First-principles data

| formula | space group | system | theory | a-axis length [Å] | unit-cell edge length b [Å] | c-axis lattice parameter [Å] | average distance from the dopant site to its 12 nearest neighbors [Å] | relative change in volume per atom [%] |
|---|---|---|---|---|---|---|---|---|
| Fe4Co2PtNi9 | Pmmm | Ga substituting for Ni (site 2 of 5), 11.1% Ga | r2SCAN | 3.623 | 3.642 | 13.87 | 2.523 | 1.688 |